DFT results

According to r²SCAN, a (101̄0) slab of Ni₂Al₃ in P3̄m1, trigonal (D513 structure, 17.3 Å slab, cut between atomic planes 1.16 Å apart, with Al outermost on one side and Ni and Al on the other, reconstructed in a cell of 6.30 × 6.30 Å at 101°, on the side cut with Al outermost, for the Ni atom 2.21 Å below the outermost atom) has a QTAIM atomic charge of -2.53 e and a minimum Ni-Al distance of 2.421 Å.